InAl2As3 in Cmc21 (carriers: holes) was studied in HSE06, where its minimum effective mass of holes over all directions (HSE06 w/o SOC) equals 0.60 m0, its mh* (HSE06, no SOC, heaviest direction) equals 1.04 m0, its assured hole density-of-states effective mass (HSE06, without SOC) equals 1.09 m0, its hole Fermi surface complexity factor (HSE06, no SOC) equals 1.9, its assured valence-band Fermi surface complexity factor Nv*K* from HSE06 without spin–orbit interaction equals 1.9 and its smallest same-k energy spacing of the two uppermost valence bands near the band edge in HSE06 without spin-orbit interaction equals 0.00 eV.